Calculated properties

Q: What does r2SCAN molecular dynamics give for the recoil ejection of MoBr from the surface of initially adsorbate-free Mo(110) slab with Br added at an areal density of 4.8 nm⁻² (kick along the outward normal to the group MoBr as a whole with ligands that it shared with its neighbours, which has 10 Mo-Mo and 2 Br-Mo bonds to the surface and whose Mo lies 2.13 Å below the highest atom, 0.84 nm² cell at 0 K) (remark: not checked against measurements)?
A: The outward kinetic energy left to the MoBr once it has escaped (estimated after a recoil of 9.63 eV) is 0.01 eV, the outward kinetic energy left to the MoBr once it has escaped (estimated after a recoil of 10.16 eV) is 0.49 eV and the outward kinetic energy left to the MoBr once it has escaped (estimated after a recoil of 12.1 eV) is 2.62 eV.